Calculated properties

At the DFT-HSE06 level, a lithium-on-magnesium substitution in Cu2MgS2Se2Si [Fmm2] shows an acceptor level (0/-1) above E_v of 0.14 eV and an acceptor level (0/-1) below E_c of 2.27 eV.
According to DFT-HSE06, interstitial H in K2Pb(SO4)2 [R-3m] has a transition level (+1/-1) above E_v of 4.25 eV and a transition level (+1/-1) below E_c of 1.81 eV.